Computed values

At the rev-vdW-DF2 level, the reaction CH3CH(CH3)OH* → CH3CH(CH2)OH* + H* on Ir(111) precovered with 7.8 CO per nm² (1.03 nm² cell) (remark: this method missed its lab check on clean surfaces' barriers; the layer rearranges into a higher form than its reference, and a lower one may exist) shows an E_TS − E_IS, with the adsorbed reactant as initial state of 1.03 eV, an E_a,app (from the gas-phase reactant) of 0.52 eV and a transition-state energy relative to that on the clean surface, both referenced to the gas phase of 0.72 eV.
According to optB88-vdW//rev-vdW-DF2, the reaction Cu(iPr-amd)* → Cu(CH3CH(CH3)NC(CH3)NC(CH3)CH3)* + H* on Al/Cu-terminated θ-CuAl2(101) (iPr-amd: N,N'-diisopropylacetamidinate) (remark: the same calculation in rev-vdW-DF2 missed its lab check) has an E_TS − E_IS, with the adsorbed reactant as initial state of 1.53 eV and an E_a,app (from the gas-phase reactant) of -3.00 eV.
According to rev-vdW-DF2, the dissociation of adsorbed H2O2 into 2 adsorbed OH on Rh(111) with 3.0 preadsorbed PF3 per nm² (1.01 nm² surface supercell) (remark: this method missed its lab check on clean surfaces' barriers) has an E_TS − E_IS, with the adsorbed reactant as initial state of 0.09 eV and a reverse activation energy relative to the separately adsorbed products of 2.90 eV.
According to rev-vdW-DF2, the reaction Mo(PhEt)2* → Mo(cyclo[C(CHCH3)CHCHCHCHCH])(PhEt)* + H* on Mo(321) (PhEt: ethylbenzene) (remark: this method missed its lab check; an adsorbate's ring lies on the surface, and has nearly left its metal) has an E_TS − E_IS, with the adsorbed reactant as initial state of 0.42 eV.
At the rev-vdW-DF2 level, the reaction AlH3(N(CH3)3)* → AlH3* + N(CH3)3* on Ru(0001) precovered with 3.1 Me-amd per nm² (1.59 nm² cell, Me-amd: N,N'-dimethylacetamidinate) (remark: this method missed its lab check on clean surfaces' barriers; the barrier may be too high, as the path starts above the reactants' lowest state) shows an E_TS − E_IS, with the adsorbed reactant as initial state of 0.73 eV and an E_a,app (from the gas-phase reactant) of -1.51 eV.
According to optB88-vdW//rev-vdW-DF2, the reaction Ni(CO)* → Ni* + CO* on Al-terminated NiAl(100) (remark: the same calculation in rev-vdW-DF2 missed its lab check; the barrier may be too low, as DFT didn't follow the whole path) has an E_TS − E_IS, with the adsorbed reactant as initial state of 1.06 eV.